[DFT-r2SCAN] LaPt2ZnAg [F222]: mass per unit volume = 11.59 g/cm³, average nearest-neighbor distance = 2.776 angstrom, average distance from Zn to its 8 nearest neighbors = 2.763 angstrom, average distance from Ag to its 8 nearest neighbors = 2.763 angstrom
[MACE-MPA-0 (machine-learned potential)] CaLi4P2 [R-3m, no. 166]: elastic stiffness constant C44 = 30.09 GPa, polycrystalline Poisson's ratio ν (Hill average) = 0.190, isotropic aggregate VP = 7.208 km/s, transverse elastic wave velocity in the polycrystal = 4.457 km/s, elastic Debye temperature θD = 572.0 K
[DFT-r2SCAN] ordered Hf0.5Ti0.5B2 [Pmmm, no. 47]: room-temperature resistivity = 6.4 micro-ohm cm
[DFT-PBEsol] H2LiNaSe2 [P1, no. 1]: V/N = 20.3 Å3/atom
[vdW-DF3-opt2] CSiTa2 [Pmc2_1, no. 26]: electronic density of states near the Fermi level (within about 0.2 eV) = 0.323 states/eV per atom
[DFT (LDA)] CdN2Si [I-42d, no. 122] (remark: doubtful: it includes the strain energy of another functional's geometry): E_f = -1.06 eV atom⁻¹
[r2SCAN+SOC] Ag4Hf4ScY3 [Cm, no. 8]: electronic density of states near the Fermi level (within about 0.4 eV) = 0.787 states/eV per atom
[DFT-PBEsol] AuSn2 [R-3m, no. 166], shear strain of +0.75% between the [11-20] and [0001] directions: lowest q = 0 optical phonon frequency ν_opt (minus sign if imaginary) = 99.08 cm⁻¹